Compound; Symmetry; Case; Method; Remark; Formation energy [eV]
Ba₂CrNbO₆; Fm3̄m; neutral O vacancy, 40-atom supercell, referenced to the pure elements; r2SCAN+rVV10; not the ground state; 6.07
CeCr₂CSi₂; P4/mmm; neutral Cr vacancy, 24-atom supercell, referenced to the pure elements; r2SCAN; -; 2.18
RuOsTe₄; P2/m; neutral interstitial Os, 24-atom supercell, referenced to the pure elements; HSE06; doubtful: it includes the strain energy of another functional's geometry; 3.15
TiMoCo₆; Pmm2; neutral Mo-on-Ti antisite, 32-atom supercell, referenced to the pure elements; PBEsol; -; 0.51